DFT results

We ran GGA-PBEsol on orthorhombic ordered Ca3Si0.5Ge0.5O (Imm2) and found that its average bond length from Si to its 12 closest atoms is 3.303 Å.